cubic magnesium cobaltite [Fd-3m], element: O, hole: whole by r2SCAN, with a whole hole => O K-edge E0 (first inflection, FCH) 530.7 eV, full-core-hole first-peak position in O 1s XAS 531.1 eV, absorption cross-section at the first O K-edge peak with a full core hole 1.462 Mb, O K-edge XANES main peak position with a full core hole 531.1 eV